DFT results

With r2SCAN meta-GGA, we obtain for LiOsF₆ in R3̄ a theoretical electronic band gap of 1.91 eV.

With r2SCAN meta-GGA, we obtain for CaZnSeTe in R3m a theoretical electronic band gap of 0.64 eV.

With PBEsol0, we obtain for K₂Zn₂STeSe in Cm (lattice parameters set to K₂Cd₂STeSe values) a theoretical electronic band gap of 2.96 eV.

With HSE06 hybrid DFT, we obtain for Mg₆SnSiNF in F4̄3m (ε = -2.4% along [111], all other strain components zero) a theoretical electronic band gap of 0.00 eV.

Calculations on C₄H₁₂CuN₂O₄ in P2₁/c (under 1 GPa) with GW (G0W0 from r²SCAN) yield a theoretical electronic band gap of 4.98 eV.

With SCAN, we obtain for Mg₂La₃Sn in Cmmm (ε_[010] = +2.4%, uniaxial) a theoretical electronic band gap of 0.00 eV.

Calculations on GeH₃Cl in Cmc2₁ (lattice parameters set to SiH₃Cl values) with DD-RSH-CAM yield a theoretical electronic band gap of 8.31 eV.

With HSE06 hybrid DFT, we obtain for Pb₂Sn₄Se₅Te in P3m1 a theoretical electronic band gap of 0.37 eV.